Calculated properties

With DD-PBE0 on HSE06 geometries, we obtain for Sn on Hf's site next to a vacancy of O in monoclinic HfO2 (P21/c) (charge +1, spin 1/2, on the O site with 3 Hf at a mean 2.08 Å, about C1 symmetry, nucleus: O with 3 Hf at 2.06 to 2.09 Å, 3.54 Å from the atom with the most spin) (remark: this charge is never the stable one; the sign means little, as η is near 1) a nuclear quadrupole coupling constant of ¹⁷O of 0.86 MHz.